Computed values

NiAl2GeO6 (space group R3) (at 600 K) was studied in r²SCAN+U, where its lattice thermal conductivity κ$_L$ equals 8.8 W m⁻¹ K⁻¹, its isotopically pure lattice thermal conductivity equals 8.8 W m⁻¹ K⁻¹, its κ$_L$ at 100 nm grain size equals 6.1 W m⁻¹ K⁻¹, its lattice thermal diffusivity equals 2.1 mm²/s, its isochoric heat capacity per unit volume equals 4.12 MJ/(m³ K) and its heat-capacity-weighted mean anharmonic linewidth relative to frequency (%) equals 2.5.

BaPtTeO$_6$ (space group P312, no. 149) (calculated at 300 K) was studied in DFT-r2SCAN, where its lattice thermal conductivity κ$_L$ equals 8.3 W m⁻¹ K⁻¹, its isotopically pure lattice thermal conductivity equals 8.4 W m⁻¹ K⁻¹, its κ$_L$ at 100 nm grain size equals 5.8 W m⁻¹ K⁻¹, its lattice thermal diffusivity equals 4.2 mm²/s, its isochoric heat capacity per unit volume equals 2.00 MJ/(m³ K) and its heat-capacity-weighted mean anharmonic linewidth relative to frequency (%) equals 0.77.

Within r²SCAN+U, Mg$_3$Ni$_3$MnO$_8$ (space group R-3m, no. 166) (calculated at 300 K) is found to have an a-axis phonon thermal conductivity κ$_{ph}$ of 12 W m⁻¹ K⁻¹, a lattice contribution to the b-axis thermal conductivity of 12 W m⁻¹ K⁻¹ and a lattice thermal conductivity κ$_l$ in the c direction of 16 W m⁻¹ K⁻¹.

Within DFT-r2SCAN, YCuF$_6$ (space group R-3, no. 148) (calculated at 300 K) is found to have an a-axis phonon thermal conductivity κ$_{ph}$ of 2.4 W m⁻¹ K⁻¹, a lattice contribution to the b-axis thermal conductivity of 2.4 W m⁻¹ K⁻¹ and a lattice thermal conductivity κ$_l$ in the c direction of 3.8 W m⁻¹ K⁻¹.

Within r²SCAN+rVV10, ZrSeS$_2$ (space group P2$_1$/m, no. 11) (calculated at 300 K) is found to have an a-axis phonon thermal conductivity κ$_{ph}$ of 9.5 W m⁻¹ K⁻¹, a lattice contribution to the b-axis thermal conductivity of 23 W m⁻¹ K⁻¹ and a lattice thermal conductivity κ$_l$ in the c direction of 1.7 W m⁻¹ K⁻¹.

Within r²SCAN+U, Ba2MnO3F (space group P4/nmm) (at 300 K) is found to have an a-axis phonon thermal conductivity κ$_{ph}$ of 4.0 W m⁻¹ K⁻¹, a lattice contribution to the b-axis thermal conductivity of 4.0 W m⁻¹ K⁻¹ and a lattice thermal conductivity κ$_l$ in the c direction of 1.9 W m⁻¹ K⁻¹.

FeAs3O9 (space group Cc) (at 300 K) was studied in r²SCAN+U, where its lattice thermal conductivity κ$_L$ equals 2.2 W m⁻¹ K⁻¹, its isotopically pure lattice thermal conductivity equals 2.2 W m⁻¹ K⁻¹, its κ$_L$ at 100 nm grain size equals 1.7 W m⁻¹ K⁻¹, its lattice thermal diffusivity equals 1.0 mm²/s, its isochoric heat capacity per unit volume equals 2.16 MJ/(m³ K) and its heat-capacity-weighted mean anharmonic linewidth relative to frequency (%) equals 2.8.

Within r²SCAN+rVV10, CeBiOS$_2$ (space group P4/nmm, no. 129) (calculated at 300 K) (remark: metallic, and in good metals electrons carry most of the heat; the lattice part leaves out scattering by electrons, so may be too high) is found to have an a-axis phonon thermal conductivity κ$_{ph}$ of 4.2 W m⁻¹ K⁻¹, a lattice contribution to the b-axis thermal conductivity of 4.2 W m⁻¹ K⁻¹ and a lattice thermal conductivity κ$_l$ in the c direction of 0.68 W m⁻¹ K⁻¹.